Calculated properties

the second intermediate in the aqueous cleavage of the Ge-O bond of Ge(OH)F2-OGe(OH)3 (a cluster model of GeO2) by H3PO4 (3 further explicit waters, etchant at 1 mol/L, associative path; at this point: adduct) was studied in B3LYP-D4/C-PCM, where its Ge-O distance (bond to the leaving group) equals 1.845 Å. Within B3LYP-D4/C-PCM, the fourth intermediate in the aqueous cleavage of the Ge-O bond of GeF3-OGe(OH)3 (a cluster model of GeO2) by H2O2 (keeping its O-O bond) (3 further explicit waters, etchant at 1 mol/L, associative path; at this point: adduct) is found to have a Ge-O distance (bond to the leaving group) of 1.985 Å. the fifth transition state in the aqueous cleavage of the Ge-O bond of GeF3-OSiH3 (a cluster model of SiGe's oxide) by H3PO4 (3 further explicit waters, etchant at 1 mol/L, associative path; at this point: Ge-O breaks) was studied in B3LYP-D4/C-PCM, where its Ge-O distance (bond to the leaving group) equals 2.894 Å and its magnitude of the imaginary frequency equals 49 cm-1. Within B3LYP-D4/C-PCM, the first transition state in the aqueous cleavage of the Ge-O bond of Ge(OH)3-OGe(OH)3 (a cluster model of GeO2) by Cl⁻ (3 further explicit waters, etchant at 1 mol/L, associative path; at this point: Ge-Cl forms) is found to have a Ge-O distance (bond to the leaving group) of 1.791 Å, a magnitude of the imaginary frequency of 85 cm-1, a Ge-Cl distance (forming bond) of 2.887 Å and an angle between the forming bond and the bond to the leaving group of 174 degrees. Within B3LYP-D4/C-PCM, the first transition state in the aqueous cleavage of the Ge-O bond of GeCl(OH)2-OGeH3 (a cluster model of GeO2) by HF2⁻ (3 further explicit waters, etchant at 1 mol/L, associative path; at this point: Ge-F forms) is found to have a Ge-O distance (bond to the leaving group) of 1.768 Å, a magnitude of the imaginary frequency of 93 cm-1, a Ge-F distance (forming bond) of 2.401 Å and an angle between the forming bond and the bond to the leaving group of 81 degrees. Within B3LYP-D4/C-PCM, the intermediate in the aqueous cleavage of the Ge-O bond of GeH2(SiH3)-OH (a cluster model of SiGe) by HF with H3O⁺ (3 further explicit waters, etchant at 1 mol/L, its parts already together, associative path; at this point: adduct) is found to have a Ge-O distance (bond to the leaving group) of 2.433 Å, a Ge-F distance (new bond) of 1.903 Å and an angle between the new bond and the bond to the leaving group of 175 degrees. the second transition state of Ge-O bond rupture in the wet etching of GeO2 by aqueous OH⁻ (cluster model GeCl3-OGeH3) (3 further explicit waters, etchant at 1 mol/L, associative path; at this point: Ge-O forms) was studied in B3LYP-D4/C-PCM, where its Ge-O distance (bond to the leaving group) equals 1.806 Å, its magnitude of the imaginary frequency equals 72 cm-1, its Ge-O distance (forming bond) equals 2.713 Å and its angle between the forming bond and the bond to the leaving group equals 78 degrees. the fifth transition state in the aqueous cleavage of the Ge-O bond of Ge(OH)F2-OGe(OH)3 (a cluster model of GeO2) by OH⁻ (3 further explicit waters, etchant at 1 mol/L, associative path; at this point: 2 H transfers) was studied in B3LYP-D4/C-PCM, where its Ge-O distance (bond to the leaving group) equals 1.986 Å and its magnitude of the imaginary frequency equals 516 cm-1. Within ωB97X-D3(BJ), gaseous Ge(OH)3⁺ (singlet, cation of: trihydroxogermanium) is found to have a Ge-O distance (center to ligand) of 1.694 Å and a O-Ge-O angle of 120 degrees. the second transition state in the aqueous cleavage of the Ge-O bond of Ge(OH)3-OSiH3 (a cluster model of SiGe's oxide) by H2SO4 (3 further explicit waters, etchant at 1 mol/L, its parts already together, associative path; at this point: H transfer) was studied in B3LYP-D4/C-PCM, where its Ge-O distance (bond to the leaving group) equals 1.933 Å and its magnitude of the imaginary frequency equals 519 cm-1. Within B3LYP-D4/C-PCM, the intermediate in the aqueous cleavage of the Ge-O bond of Ge(OH)3-OSi(OH)3 (a cluster model of SiGe's oxide) by HF2⁻ (3 further explicit waters, etchant at 1 mol/L, associative path; at this point: adduct) is found to have a Ge-O distance (bond to the leaving group) of 1.779 Å, a Ge-F distance (new bond) of 1.870 Å and an angle between the new bond and the bond to the leaving group of 90 degrees. gaseous Ge(OSiMe3)4 was studied in PBE0-D3(BJ), where its Ge-O distance (centre to ligand) equals 1.736 Å, its intrinsic atomic orbital charge on the central Ge equals 1.66 e and its Bader charge on the central Ge equals 2.56 e.